Computed values

| Formula | Space group | System | Method | Longest Pu–X distance (X = first-shell neighbor) [Å] | Strain perpendicular to the (001) plane [%] |
|---|---|---|---|---|---|
| PuCoC2 | Amm2 | +0.75% biaxial strain in the (001) plane | PBEsol | 2.957 | -0.672 |